crystal	space group	system	method	remark	result
Mg2Cd2Hg4TeSe7	I4mm	-	mBEEF	doubtful: it includes the strain energy of another functional's geometry	formation energy -0.36 eV per atom
Zr2S3	C2/m	(010) face, 5.4 Å thick film	r2SCAN+SOC	-	density of states within about 0.2 eV of the Fermi level 0.473 states/eV per atom
MgCrPd6	P4/mmm	H_{i}^0, periodic cell with 32 atoms	r²SCAN	-	density of states within about 0.4 eV of the Fermi level 0.870 states/eV per atom; net spin moment of the cell 0.001 μB; largest spin moment on one atom 3.474 μB
Hf3TiAs4	P3m1	(11-20) face, 3.7 Å thick film	r²SCAN	doubtful	surface energy 1.04 J/m²
Hf3CuC	Cmcm	(110) face, 12.6 Å thick film	HSE12	doubtful: it includes the strain energy of another functional's geometry	surface energy 2.45 J/m²
Zr3TaC2N2	R-3m	(11-20) surface, 8.0 Å film	PBEsol	-	work function 3.15 eV
ruthenium metal	R-3m	-	r2SCAN+D3(BJ)-ATM+SOC	-	density of states within about 0.4 eV of the Fermi level 0.862 states/eV per atom
Ba5As2	P-1	-	PBEsol	-	density of states within about 0.4 eV of the Fermi level 0.974 states/eV per atom
HfVCo4	F-43m	Vac_{Hf}^0, 24-atom supercell, elemental reference states	MS-PBEl	doubtful: it includes the strain energy of another functional's geometry	formation energy 3.83 eV
Sr2ZrO4	Pbam	As_{O} (5-fold site), 1 of 16 replaced	PBEsol	-	net spin moment of the cell 1 μB; largest spin moment on one atom 0.473 μB
Ir2Co3PtAl2	Pmmm	-	r²SCAN	doubtful	volume 13.2 Å³ per atom
HfCrRuAl	F-43m	(110) face, 15.4 Å thick film	HSE06	-	work function 4.18 eV
ScFeC2	P4/nmm	-	HSE06	-	magnetic moment 0.59 μB per atom
La2Rh4NiAs3	C222	Au_{Rh} (site 2 of 3), 1 of 12 replaced	PBEsol	doubtful: it relaxed to a cell whose proportions differ from the given one's by over 8%	substitution energy 1.27 eV
Zr6B2CS3	C2/m	-	PET-OMat-S (machine-learned potential)	-	formation energy -1.25 eV per atom
BaInGa2Ge	C2	-	r²SCAN	-	density of states within about 0.2 eV of the Fermi level 0.238 states/eV per atom